Calculated properties

Within r2SCAN+rVV10, the reaction Hf(NMe2)4 → C8H23HfN4* + H* (by C-H scission; Hf(NMe2)4 = tetrakis(dimethylamido)hafnium) at a full inhibitor layer of diethyl disulfide (bound by Et2S2 → 2 C2H5S*; 2.5 per nm²) on clean Ru(0001) surface (1.57 nm² surface unit cell) (remark: the inhibitors move aside, over an unknown barrier) is found to have a partial charge of the reacting Ru atom at the transition state from Bader analysis of 0.07 e, a partial charge of the reacting C atom at the transition state from Bader analysis of 0.35 e and a partial charge of the reacting H atom at the transition state from Bader analysis of -0.13 e.